| crystal | symmetry | system | functional | remark | result |
|---|---|---|---|---|---|
| NbSiC2 | P3m1, #156 | -1% biaxial strain in the (0001) plane | PET-MAD-S 1.6 (machine-learned potential) | - | energy relative to the unstrained cell 3.076 meV/atom; mean in-plane stress, positive in tension -3.958 GPa |
| rock salt cesium fluoride | - | +3% biaxial strain in the (001) plane | PBEsol | - | energy relative to the unstrained cell 6.406 meV/atom; mean in-plane stress, positive in tension 1.358 GPa |
| Cu2PbGeSe4 | I-4 | -3% biaxial strain in the (001) plane | PET-OMAD-S (machine-learned potential) | - | energy relative to the unstrained cell 5.985 meV/atom; mean in-plane stress, positive in tension -1.352 GPa |
| Mo3W4 | C2/m, #12 | +1.5% uniaxial strain along [001], other dimensions held | PET-OMat-S (machine-learned potential) | - | energy relative to the unstrained cell 4.946 meV/atom; uniaxial stress, positive in tension 6.489 GPa |
| NbTa2HfC4 | P2/m, #10 | +1.5% shear strain between [010] and [001] | PET-OMAD-S (machine-learned potential) | doubtful: a label or description may not fit the structure that was computed | energy relative to the unstrained cell 1.254 meV/atom; shear stress 2.389 GPa |
| ZrSn3S8 | C2/m | +1% uniaxial strain along [010], other dimensions held | PBE+D3(BJ) | - | energy relative to the unstrained cell 0.879 meV/atom; uniaxial stress, positive in tension 1.300 GPa |
| Ga2InAs2Sb | P3m1, #156 | +1% biaxial strain in the (10-10) plane | MACE-MPA-0 (machine-learned potential) | - | energy relative to the unstrained cell 1.596 meV/atom; mean in-plane stress, positive in tension 0.912 GPa |
| CaZrO3 | P3m1 | +2% biaxial strain in the (0001) plane | SevenNet-l3i5+D3(BJ) (machine-learned potential) | - | energy relative to the unstrained cell 8.689 meV/atom; mean in-plane stress, positive in tension 5.260 GPa |